transition-state theory on r²SCAN+rVV10 run on bare TiN(100) surface, RuO4 adsorbed on a full inhibitor layer of butyltrihydroxysilane (bound by Si(nBu)(OH)3 → SiC4H11O3* + ½ H2; 5.6 per nm²), less one molecule per cell,, 1.78 nm² of surface per supercell (remark: not checked against measurements; its electronic state is in doubt; the adsorbed precursor is ionized, so this holds only at about one per cell; with estimated vibrations) finished: log10 of the pre-exponential for desorption of the adsorbed molecule without reaction, in s⁻¹, at 250 °C = 15.4
transition-state theory on r²SCAN+rVV10 run on amorphous Al2O3 film surface with an areal OH density of 7.2/nm², H2 adsorbed on a full inhibitor layer of butyltrihydroxysilane (bound by Si(nBu)(OH)3 + OH* → SiC4H11O3* + H2O; 3.6 per nm²), 1.11 nm² of surface per supercell (remark: this method missed its lab check on layers' densities and losses; one patch of a glass that a learned potential made; the slab has a lower form) finished: log10 of the pre-exponential for desorption of the adsorbed molecule without reaction, in s⁻¹, at 250 °C = 12.1, decadic logarithm of the molecular desorption rate constant in s⁻¹ at 250 °C = 12.9, decadic logarithm of the molecular desorption rate constant in s⁻¹ at 350 °C = 12.8, decadic logarithm of the molecular desorption rate constant in s⁻¹ at 450 °C = 12.7
transition-state theory on r²SCAN+rVV10 run on bare Ru(0001) surface, tris(tert-butoxy)(hydroxy)silane adsorbed on a full inhibitor layer of (dimethylamino)trimethylsilane (bound by SiMe3(NMe2) → SiC5H14N* + ½ H2; 1.9 per nm²), 1.57 nm² of surface per supercell (remark: not checked against measurements; with estimated vibrations) finished: log10 of the pre-exponential for desorption of the adsorbed molecule without reaction, in s⁻¹, at 250 °C = 19.7
transition-state theory on r²SCAN+rVV10 run on bare Pt(111) surface, H2 adsorbed on a full inhibitor layer of pyridine (bound by pyridine → C5H4N* + ½ H2; 4.2 per nm²), 1.67 nm² of surface per supercell (remark: this method missed its lab check on layers' densities and losses) finished: log10 of the pre-exponential for desorption of the adsorbed molecule without reaction, in s⁻¹, at 250 °C = 12.6, decadic logarithm of the molecular desorption rate constant in s⁻¹ at 250 °C = 13.0, decadic logarithm of the molecular desorption rate constant in s⁻¹ at 350 °C = 12.9, decadic logarithm of the molecular desorption rate constant in s⁻¹ at 450 °C = 12.8